Calculations on monoclinic Ca2YOsO6 (P2_1/c) with r²SCAN yield a formation enthalpy of -2.75 eV per atom. Calculations on rhombohedral Ba2PdGaAl6 (R-3m) with r²SCAN yield a formation enthalpy of -0.39 eV per atom. With r²SCAN, we obtain for monoclinic Cr3FeAs4 (P2/m) a formation enthalpy of -0.30 eV per atom. Calculations on C4H10HgS2 (C2/c) with r2SCAN+rVV10 yield a formation enthalpy of -0.16 eV per atom.